Computed values

| compound | space group | case | method | remark | E_f [eV/atom] |
|---|---|---|---|---|---|
| Nb2Rh2InSb | I-42d | - | DFT (r2SCAN) | - | -0.54 |
| InAgAu2Y3Mg2 | Amm2, orthorhombic | - | hybrid DFT (HSE06) | doubtful: it includes the strain energy of another functional's geometry | -0.65 |
| In2Ga6Se7S | Cm | - | PET-OMat-S+D3(BJ) (machine-learned potential) | - | -0.54 |
| CoRuCaAs2 | I-4m2, tetragonal | - | OFR2 | doubtful: it includes the strain energy of another functional's geometry | -0.61 |
| BiPt16Sb | C2/m, monoclinic | - | DFT-PBEsol | - | -0.04 |
| Sr3GeO | Pnma | - | MACE-MPA-0 (machine-learned potential) | - | -1.48 |
| Mg6Y2Zr | P6/mmm | - | WC | - | 0.00 |
| Pt4MoW | P4/mmm, tetragonal | - | PET-OMAD-S (machine-learned potential) | - | -0.32 |
| Al7Ag2La2Ca | R3m, rhombohedral | - | r²SCAN-L | doubtful: it includes the strain energy of another functional's geometry | -0.43 |
| SnY2S | I4_1/amd, tetragonal | - | RPA@r²SCAN | - | -1.53 |
| Al2PAs | R-3m, rhombohedral | - | hybrid DFT (HSE06) | doubtful: it includes the strain energy of another functional's geometry | -0.33 |
| Cu2Sb2Se5 | C2/m, monoclinic | - | rVV10 | - | -0.12 |
| RhAgCo6Ir4 | Fmm2, orthorhombic | - | PET-OMat-S (machine-learned potential) | - | 0.14 |
| AlCuPtPd | Fmmm, orthorhombic | - | DFT-PBEsol | - | -0.66 |
| AgSrO2 | C2/m, monoclinic | - | DFT-PBEsol | - | -1.57 |
| Al4NiPtIr2 | P4mm, tetragonal | - | DFT (LDA) | doubtful: it includes the strain energy of another functional's geometry | -0.89 |
| AlTi2 | P6_3/mmc, hexagonal | - | DFT (LDA) | doubtful: it includes the strain energy of another functional's geometry | -0.30 |
| CdBa2P2 | Ibam, orthorhombic | - | PBEsol+D3(BJ) | doubtful: it includes the strain energy of another functional's geometry | -0.92 |
| Pt3Rb2Se4 | Fmmm, orthorhombic | - | DFT (r2SCAN) | - | -0.80 |
| MoW4Ta5 | P4/mmm, tetragonal | - | DFT-PBEsol | - | -0.12 |
| RhSrNaF6 | P312, trigonal | - | DFT (LDA) | doubtful: it includes the strain energy of another functional's geometry | -2.78 |
| Ga2CuPd3 | P4/mmm, tetragonal | - | DFT (r2SCAN) | - | -0.48 |
| PdNi5Ge3 | Amm2, orthorhombic | - | optB86b-vdW | doubtful: it includes the strain energy of another functional's geometry | -0.31 |
| Td-WTe2 | - | sheet, 1 ML | rev-vdW-DF2 | - | 0.08 |
| TiZrHf2Si8 | C222, orthorhombic | - | MACE-MPA-0 (machine-learned potential) | - | -0.49 |
| PtCoZr2 | Pmc2_1, orthorhombic | - | SCAN | doubtful: it includes the strain energy of another functional's geometry | -0.84 |
| LiCs2Sb | Cmcm, orthorhombic | - | hybrid DFT (HSE06) | - | -0.54 |
| Sn4Pt | P4/nbm, tetragonal | - | DFT-PBEsol | - | -0.32 |
| Cd8SeTe7 | Pmm2, orthorhombic | - | DFT-PBEsol | - | -0.40 |
| V2NbS6 | P-31m, trigonal | - | MACE-MPA-0 (machine-learned potential) | doubtful: it includes the strain energy of another functional's geometry | -0.86 |
| TaW6 | I4/mmm | - | PET-OMAD-S (machine-learned potential) | - | -0.04 |
| Mo3W4 | C2/m, monoclinic | - | PET-OMAD-S (machine-learned potential) | - | 0.00 |